Formula; Symmetry; Method; Result
Sn2Sb; P-3m1; DFT-r2SCAN; bulk resistivity at room temperature 14.3 μΩ·cm
FeCo14Ge; P4/mmm; DFT-r2SCAN; mean atomic volume 11.1 A^3/atom
Sr18NiTi6Ge2O36; Fmmm; DFT-r2SCAN; low-frequency dielectric constant 29.1
FeNiB2; Pmc21; DFT-r2SCAN; mean atomic volume 8.0 A^3/atom